DFT results

r2SCAN run on La₂RuCu₃Sn₄ (P4̄m2, no. 115) finished: Cu–Sn nearest-neighbor distance = 2.56 Å, Ru–Sn nearest-neighbor distance = 2.64 Å, La–Sn nearest-neighbor distance = 3.41 Å